DFT results

formula  symmetry  method  g(EF) [per eV per atom]
Zr3IrN  Cmcm, orthorhombic  r2SCAN  0.50
Ni5Ir2GaSi2  P4/mbm, tetragonal  r2SCAN  0.70
V2BC  Cmcm, orthorhombic  r2SCAN  0.49
ScNiAl  Pnma, orthorhombic  r2SCAN  0.45
MgNi5Sb  P4/mmm, tetragonal  r2SCAN  0.62
ZrCoNiIn  F-43m  r2SCAN  0.21
cubic Laves phase lanthanum dialuminide  -  r2SCAN  0.62
CaLa2Ni6  P6/mmm, hexagonal  r2SCAN  0.37
Ba2Mg6Sn3  P-62m, hexagonal  r2SCAN  0.34
Mn2ZnN  R3m  r2SCAN  0.30
NbBeBi  Cmcm, orthorhombic  r2SCAN+rVV10  0.34
Mo3CoB3  Cmcm, orthorhombic  r2SCAN  0.46
Sr2BiZrO6  P21/c, monoclinic  r2SCAN  0.28
Ba5AgSi2  I4/mcm, tetragonal  r2SCAN  0.66
CaNi3PdB  P6/mmm  r2SCAN  0.40
YMgGaSn  Pmmm, orthorhombic  r2SCAN  0.38